Simulation summary

When AuY8Ge5 in I-4 is calculated with DFT (PBEsol), the density of states within about 0.4 eV of the Fermi energy is 0.571 states/eV per atom.
We ran DFT (r2SCAN) on a (10-10)-oriented Sc3AsS2 surface in P-3m1 (6.4-Å-thick slab) and found that its avg. NN distance r_NN is 2.505 Å, its vertical distance between the film's topmost and bottommost nuclei is 5.344 Å and its minimum distance between any two atoms is 2.455 Å.